Calculations on SrMg₂TeO₆ [R3̄] (at 5 GPa) with r2SCAN meta-GGA yield a unit-cell parameter a of 5.498 Å, a lattice parameter c of 14.04 Å, a ρ of 4.876 g/cm³, an average nearest-neighbor distance of 1.983 Å, a minimum first-shell coordination distance d_min of Sr of 2.443 Å and a longest Sr–neighbour distance in the first coordination sphere of 2.443 Å.
With r2SCAN meta-GGA, we obtain for ScGaAlN3 [Imm2] (-1% biaxial strain in the (001) plane) a unit-cell parameter a of 2.974 Å, a lattice constant b of 4.308 Å, a lattice parameter c of 9.024 Å, a ρ of 5.276 g/cm³, an average nearest-neighbor distance of 2.059 Å and a minimum first-shell coordination distance d_min of N of 2.020 Å.
With r2SCAN meta-GGA, we obtain for MgZr₃N [Pmmm] (-2.4% equibiaxial strain in (100)) a unit-cell parameter a of 3.369 Å, a lattice constant b of 4.320 Å, a lattice parameter c of 6.335 Å, a ρ of 5.620 g/cm³, an average nearest-neighbor distance of 2.400 Å and a minimum first-shell coordination distance d_min of Zr of 2.160 Å.
With r2SCAN meta-GGA, we obtain for L12 Pd₃Sn [Pm3̄m] a unit-cell parameter a of 4.001 Å, a ρ of 11.35 g/cm³ and an average nearest-neighbor distance of 2.829 Å. In the lab, it shows a = 3.97 Å (cubic (fcc)).
With r2SCAN meta-GGA, we obtain for MoCo₂ [Cmcm] (at 10 GPa) a unit-cell parameter a of 2.567 Å, a lattice constant b of 13.11 Å, a lattice parameter c of 4.057 Å, a ρ of 10.40 g/cm³, an average nearest-neighbor distance of 2.495 Å and a minimum first-shell coordination distance d_min of Mo of 2.491 Å.
With r2SCAN meta-GGA, we obtain for CaHgI₂ [R3̄m] a unit-cell parameter a of 4.473 Å, a lattice parameter c of 30.05 Å, a ρ of 4.730 g/cm³, an average nearest-neighbor distance of 3.387 Å, a minimum first-shell coordination distance d_min of Ca of 3.139 Å and a longest Ca–neighbour distance in the first coordination sphere of 3.139 Å.
Calculations on ZnSnPAs [R3m] with r2SCAN meta-GGA yield a unit-cell parameter a of 4.062 Å, a lattice parameter c of 20.12 Å, a ρ of 5.025 g/cm³ and an average nearest-neighbor distance of 2.463 Å.
Calculations on NbCo₂Cu [Immm] with DFT (PBEsol) yield a unit-cell parameter a of 4.074 Å, a lattice constant b of 4.076 Å, a lattice parameter c of 5.794 Å, a ρ of 9.468 g/cm³, an average nearest-neighbor distance of 2.500 Å and an avg. distance from Nb to its 8 NNs of 2.500 Å.